Calculated properties

crystal	space group	case	theory	remark	result
a-TiO2 with a surface OH coverage of 4.1 per nm²	-	reaction AcOH → OAc* + H* (by O-H scission; AcOH = acetic acid), slab cell with a surface area of 1.46 nm²	r²SCAN+rVV10	this method missed its lab check on barriers; one patch of a glass that a learned potential made	transition-state energy relative to the adsorbed state 0.19 eV; transition-state energy relative to the separated reactants -1.16 eV
molybdenite (MoS2)	#194	N-Nb pair (N_S–Nb_Mo), 2H polytype, at the measured lattice, charge 0, Cs symmetry, local vibrational mode: the 2nd highest of 4	r2SCAN	-	harmonic frequency ω 584 cm^-1; harmonic LVM frequency (defect nitrogen as ¹⁵N instead of ¹⁴N) 566 cm^-1
trivalent germanium center back-bonded to three silicon atoms near the SiO2/Si0.75Ge0.25(001) interface (relaxed Si0.75Ge0.25)	-	0.5 Å into the Si0.75Ge0.25 from interface 2, total charge +1, reaction: Ge-H + H in a bond of the channel → bare Ge + H2	r²SCAN + transition-state theory with a kT/h prefactor	one path at one site in one model; the reactants have a lower arrangement; the same calculation in HSE06 missed its lab check	log10 of the ZPE-corrected forward rate constant in s⁻¹ at 125 °C 2.6; log10 of the ZPE-corrected forward rate constant in s⁻¹ at 400 °C 7.0
SiC	P63mc	Ge on C's site at the triple Shockley stacking fault (5,3) on (0001), 4H polytype, Zhdanov numbers counted towards the Si face, charge 0, relative to its cubic site in the bulk	HSE06 on r²SCAN geometries (VASP)	not checked against measurements	site energy at 0.9 Å from the fault center toward the cation face (cubic stacking) 0.007 eV; relative energy of the site in a cubic-stacked layer 1.6 Å from the fault centre towards the anion-terminated face 0.025 eV; relative energy of the site with local hexagonal stacking 3.5 Å from the fault midplane on the cation-face side 0.001 eV
the reaction CH3CHC(O)CCHC* + O* → CH2CHC(O)CCHC* + OH* on Mo(110)	-	-	harmonic transition-state theory on r²SCAN+rVV10//rev-vdW-DF2	the same calculation in rev-vdW-DF2 missed its lab check on barriers	base-10 logarithm of the per-site forward rate constant in s⁻¹ at 200 °C and unit coverages -2.1; base-10 logarithm of the per-site forward rate constant in s⁻¹ at 300 °C and unit coverages 0.5; base-10 logarithm of the per-site forward rate constant in s⁻¹ at 400 °C and unit coverages 2.4; log10 of the reverse reaction rate per site in s⁻¹ at unit coverages and 300 °C 4.5
B2 RuAl	-	substitutional W impurity at the Al site	PBEsol	not checked against measurements	relaxation volume ΔV_rel 3.1 Å^3; biaxial strain coefficient of the formation energy, (001) plane, tensile strain positive -45 meV/%; ∂E_form/∂ε for [100] uniaxial loading with free lateral relaxation, tensile strain positive -15 meV/%
free pair of neutral palladium and antimony atoms	-	lowest of the calculated electronic states	scalar-relativistic r²SCAN	-	splitting between the two lowest-energy electron configurations found (R = 1.6 Å) 0.08 eV; splitting between the two lowest-energy electron configurations found (R = 1.8 Å) 0.16 eV; splitting between the two lowest-energy electron configurations found (R = 2 Å) 0.14 eV; splitting between the two lowest-energy electron configurations found (R = 2.4 Å) 0.19 eV
Hf1 O2	#29	H-O pair (H_i–O_i), charge 0, spin 1/2, about C1 symmetry, nucleus: Hf with 7 O at 2.09 to 2.21 Å, 3.6 Å from the atom with the most spin	HSE06	this charge is never the stable one; the electron may be partly the host's own	spin-up minus spin-down electron count in the atom's Voronoi cell 0.002 electrons; d-projected spin magnetization within the atom's PAW sphere 0.002 electrons